Simulation summary

orthorhombic Pt1 Ru2 in Immm was studied in MACE-MPA-0 (machine-learned potential), where its average volume per atom equals 14.5 Å3/atom.